Crystal	Space group	Case	Functional	Result
Fe2TeSeS2	Pm, No. 6	-	DFT (PBEsol)	density of states within about 0.4 eV of the Fermi level 0.443 states/eV per atom; energy of mixing from FeSeS and FeTeS in the P2/m structure 9.191 meV/atom
Mg2PtPd	Cmmm	Ni substituting for Pt, 1 in 8	r2SCAN meta-GGA	density of states within about 0.4 eV of the Fermi level 0.244 states/eV per atom
Zr3YC2S2	P3m1, No. 156	N replacing C (NC) (next to 6 Zr), on 1 of 8 sublattice sites	DFT (PBEsol)	density of states within about 0.4 eV of the Fermi level 0.288 states/eV per atom
L12 Co3Ta	Pm-3m, No. 221	Hf replacing Co (HfCo), on 1 of 24 sublattice sites	mBEEF	density of states within about 0.4 eV of the Fermi level 0.700 states/eV per atom
Hf2Ti2VSe10	C2/m	-	DFT (PBEsol)	density of states within about 0.4 eV of the Fermi level 0.377 states/eV per atom; spin polarisation near the Fermi level 45.02 %; largest spin moment on one atom 1.479 μB
In5MnCa	P4/mmm, No. 123	neutral Ca vacancy (VCa), calculated in a cell of 28 atoms	r2SCAN meta-GGA	density of states within about 0.4 eV of the Fermi level 0.439 states/eV per atom; net spin moment of the cell 0.000 μB; largest spin moment on one atom 4.016 μB
kotulskite (PdTe)	P63/mmc	Bi substituting for Te, 1 in 16	r2SCAN+SOC	density of states within about 0.4 eV of the Fermi level 0.482 states/eV per atom
Co2La5Ge	Fmmm, No. 69	-	BEEF-vdW	density of states within about 0.4 eV of the Fermi level 0.994 states/eV per atom
A15 Nb3Te	-	Li replacing Nb (LiNb), x_Li = 16.7%	WC	density of states within about 0.4 eV of the Fermi level 0.696 states/eV per atom
Sn3Zn5Sr2	P4mm, No. 99	neutral Sn on the Zn site (SnZn) (next to 2 Sn and 2 Zn), calculated in a cell of 30 atoms	HSE06 hybrid DFT	density of states within about 0.4 eV of the Fermi level 0.206 states/eV per atom
ScZr12Zn3	P4/mmm	-	HSE06 hybrid DFT	density of states within about 0.4 eV of the Fermi level 0.825 states/eV per atom
Ga2ZnLa2	C2/m, No. 12	-	SG4	density of states within about 0.4 eV of the Fermi level 0.758 states/eV per atom
BiPd6Ta	P4/mmm, No. 123	Pt replacing Pd (PtPd) (next to 8 Pd and 4 Ta), on 1 of 24 sublattice sites	optPBE-vdW	density of states within about 0.4 eV of the Fermi level 0.574 states/eV per atom
SnNi4U	F-43m, No. 216	-	r2SCAN meta-GGA	density of states within about 0.4 eV of the Fermi level 0.980 states/eV per atom; spin polarisation near the Fermi level 66.58 %; largest spin moment on one atom 1.710 μB
W3NbS5Te3	P3m1, No. 156	neutral W on the Te site (WTe) (site 1 of 3), calculated in a cell of 36 atoms	MS1	density of states within about 0.4 eV of the Fermi level 0.397 states/eV per atom
alpha-diplatinum silicide	-	Hf replacing Pt (HfPt), on 1 of 16 sublattice sites	AM05	density of states within about 0.4 eV of the Fermi level 0.387 states/eV per atom